Computed values

crystal & space group & theory & result & expt. \\
\hline
ScZrRuCo & P4mm & MACE-MPA-0 (machine-learned potential) & GH 64.79 GPa; polycrystalline Young's modulus (Hill) 168.6 GPa; single-crystal elastic constant C11 272.2 GPa; single-crystal elastic constant C12 81.43 GPa; single-crystal elastic constant C13 75.78 GPa; single-crystal elastic constant C33 262.6 GPa & - \\
V2CGe & P63/mmc & HSE06 & calculated energy gap 0.0 eV & band gap = 0 eV (MAX phase, a metal, no gap) \\